Crystal, Functional, Shortest bond from adsorbate N to surface Si [Å], Shortest bond from adsorbate C to surface Si [Å], Shortest bond from adsorbate Si to surface Ni [Å], Shortest bond from adsorbate Si to surface Si [Å], Longest C-N bond length within the adsorbate [Å], C-C bond length within the adsorbate [Å]
"SiIN(C(CH3)(NCH3))(CH3)* on NiSi(010), Ni/Si termination, axis setting b < a < c", rev-vdW-DF2, 1.76, 1.96, 2.31, 2.35, 1.48, 1.53